Calculated properties

At the r²SCAN level, a Sb electrode on a-ZrO2 (remark: a learned potential made the glass) shows a workfunction of the detached gate metal of 4.338 eV and an unrelaxed interfacial separation energy per unit area of 0.275 J m-2.
At the r²SCAN level, an Ir3Ta electrode on a-ZrO2 (remark: a learned potential made the glass) shows a workfunction of the detached gate metal of 4.598 eV and an unrelaxed interfacial separation energy per unit area of 2.766 J m-2.
According to r²SCAN, crystalline Re3Os on amorphous HfSiO4 (remark: a learned potential made the glass) has a workfunction of the detached gate metal of 5.041 eV and an unrelaxed interfacial separation energy per unit area of 1.199 J m-2.
According to r²SCAN, a crystalline Mo3WN4 electrode on a-ZrO2, with 4.5 O/nm² at the interface (remark: a learned potential made the glass) has a workfunction of the detached gate metal of 5.864 eV.
At the r²SCAN level, crystalline MoZrC2 on amorphous ZrO2 with 2 O/nm² between them (remark: a learned potential made the glass) shows a workfunction of the detached gate metal of 4.694 eV and an unrelaxed interfacial separation energy per unit area of 3.866 J m-2.
At the r²SCAN level, a crystalline Be electrode on a-HfSiO4, with 4.5 O/nm² at the interface (remark: a learned potential made the glass) shows a workfunction of the detached gate metal of 4.220 eV and an unrelaxed interfacial separation energy per unit area of 2.275 J m-2.
According to r²SCAN, a Zn3Ru electrode on a-ZrO2 (remark: a learned potential made the glass) has a workfunction of the detached gate metal of 3.951 eV and an unrelaxed interfacial separation energy per unit area of 0.990 J m-2.
According to r²SCAN, a Nb3Zr electrode on a-HfSiO4 (remark: a learned potential made the glass) has a workfunction of the detached gate metal of 3.494 eV and an unrelaxed interfacial separation energy per unit area of 2.399 J m-2.